Calculated properties

LDA gives LaAuZnAs2 [#156] a density of states N(E) averaged over approximately EF ± 0.4 eV of 0.132 states/eV per atom.
LDA predicts that a neutral Y-on-Bi antisite (YBi) in Y2Ge2Bi [#127] (30-atom host supercell) has a density of states N(E) averaged over approximately EF ± 0.4 eV of 0.545 states/eV per atom.
SG4 predicts that Al on the In site (AlIn) in phi-AgIn2 (x_Al = 6.25%) (remark: doubtful: the k-mesh, or the interpolation on it, may be too coarse) has a density of states N(E) averaged over approximately EF ± 0.4 eV of 0.355 states/eV per atom.
HISS gives Ti3Nb13 [#38] (remark: doubtful: the cell's symmetry or starting geometry may have kept it from a lower structure) a density of states N(E) averaged over approximately EF ± 0.4 eV of 1.110 states/eV per atom.
r²SCAN gives TiPtPd [#62] a density of states N(E) averaged over approximately EF ± 0.4 eV of 0.593 states/eV per atom.
r²SCAN predicts that V substituting for Zr (site 2 of 3) in Hf5Zr3C8 [P3m1] (1 in 9) has a density of states N(E) averaged over approximately EF ± 0.4 eV of 0.230 states/eV per atom.
r²SCAN+SOC gives Pd on the Pt site (PdPt) in Ru4Pt [#194] (x_Pd = 12.5%) a density of states N(E) averaged over approximately EF ± 0.4 eV of 0.912 states/eV per atom.
r²SCAN+D3(BJ)-ATM predicts that Ti5Sn3O [#193] has a density of states N(E) averaged over approximately EF ± 0.4 eV of 0.654 states/eV per atom.
r²SCAN gives FePd9Sn2 [#123] a density of states N(E) averaged over approximately EF ± 0.4 eV of 0.529 states/eV per atom, a spin polarisation near the Fermi level of -15.46 % and a largest local magnetic moment (spin contribution) of 3.650 μ_B.
HSE gives Hf2ZrN2 [#160] a density of states N(E) averaged over approximately EF ± 0.4 eV of 0.440 states/eV per atom.
r²SCAN gives VPd9Al2 [#123] a density of states N(E) averaged over approximately EF ± 0.4 eV of 0.614 states/eV per atom.
MS-B86bl predicts that Lu substituting for Sn in L12 Ni3Sn [Pm-3m] (1 in 8) has a density of states N(E) averaged over approximately EF ± 0.4 eV of 0.808 states/eV per atom.